cubic CrCoRuGe (chromium cobalt ruthenium germanide) (F-43m) by r2SCAN => formation energy from the elements -0.12 eV/atom